r²SCAN with HSE06's shift predicts that amorphous Ge50Si17Se33 (remark: a learned potential made the glass) has a refractive index at a wavelength of 1550 nm of 3.804.

r²SCAN with HSE06's shift gives amorphous Ge25As17Te14Se44 (remark: a learned potential made the glass) a refractive index at a wavelength of 1550 nm of 3.021.

r²SCAN with HSE06's shift gives amorphous Ge16Sb34Se50 (remark: a learned potential made the glass) a refractive index at a wavelength of 1550 nm of 3.667.

r²SCAN with HSE06's shift gives amorphous Sb15Ge9Te56S20 (remark: a learned potential made the glass) a refractive index at a wavelength of 1550 nm of 3.996.

r²SCAN with HSE06's shift gives amorphous In10Si20Te70 (at.%) (remark: a learned potential made the glass) a refractive index at a wavelength of 1550 nm of 3.318.

r²SCAN with HSE06's shift predicts that amorphous Ge7Se69S24 (remark: a learned potential made the glass) has a refractive index at a wavelength of 1550 nm of 2.428.

r²SCAN with HSE06's shift gives amorphous Ge24As38Te38 (remark: a learned potential made the glass) a refractive index at a wavelength of 1550 nm of 4.103.

r²SCAN with HSE06's shift predicts that amorphous Ge27As30Se43 (remark: a learned potential made the glass) has a refractive index at a wavelength of 1550 nm of 3.074.

r²SCAN with HSE06's shift gives amorphous Ge39As23Se38 (remark: a learned potential made the glass) a refractive index at a wavelength of 1550 nm of 3.588.

r²SCAN with HSE06's shift predicts that amorphous Ge39As26Se35 (remark: a learned potential made the glass) has a refractive index at a wavelength of 1550 nm of 3.732.

r²SCAN with HSE06's shift predicts that amorphous In6Ge9Te19Se66 (remark: a learned potential made the glass) has a refractive index at a wavelength of 1550 nm of 3.083.

r²SCAN with HSE06's shift gives amorphous Ge19Sb17Se64 (remark: a learned potential made the glass) a refractive index at a wavelength of 1550 nm of 2.659.